DFT results

| Compound | Space group | Functional | Volume [Å³ per atom] |
|---|---|---|---|
| TaNbC2 | C2/m | DFT (r2SCAN) | 11.2 |